MS2 run on SnSiO₄ (P321) finished: CBM effective mass = 0.51 m₀
GLLB-SC run on Ga₂ScYO₆ (P2₁/c), ε_biax = -3% in the (001) plane finished: CBM effective mass = 0.46 m₀
rev-vdW-DF2 run on SnSi₅Ge₆ (Cm), +1% uniaxial deformation along [010], cell otherwise fixed finished: CBM effective mass = 0.28 m₀
TASK run on Ga₂InP₃ (R3), pressurized to 4.5 GPa finished: CBM effective mass = 0.20 m₀
PBE run on ZnLiN (P4̄3m) finished: CBM effective mass = 0.14 m₀
GLLB-SC run on half-Heusler PtTiGe, ε_biax = +1.6% in the (001) plane (remark: doubtful) finished: CBM effective mass = 0.56 m₀
PBEsol run on BaZr2O5 (C2/m) finished: CBM effective mass = 1.17 m₀
r²SCAN run on NbLaBa₂O₆ (C2/m), ε_biax = -1.6% in the (010) plane finished: CBM effective mass = 0.81 m₀
SCAN run on Mg₂PBr (P3m1) finished: CBM effective mass = 0.24 m₀
LDA run on ZrGeO₄ (I4̄m2) finished: CBM effective mass = 0.60 m₀
optB88-vdW run on WMoS4 (P-6m2) finished: CBM effective mass = 0.56 m₀
PBEsol run on GeSi₄C₅ (I4̄), under uniaxial strain of -1% in the [110] direction finished: CBM effective mass = 0.30 m₀
WC run on NbTaK₂O₆ (P4/mmm) (remark: doubtful) finished: CBM effective mass = 0.40 m₀
r²SCAN run on HfBaSi₃O₉ (P6̄c2) finished: CBM effective mass = 0.61 m₀
PBEsol run on Ga₅AlAs₆ (P31m) finished: CBM effective mass = 0.05 m₀
r²SCAN+D3(BJ) run on Mo₄Se₅S₃ (Cm), under uniaxial strain of -0.5% in the [010] direction (remark: doubtful) finished: CBM effective mass = 0.64 m₀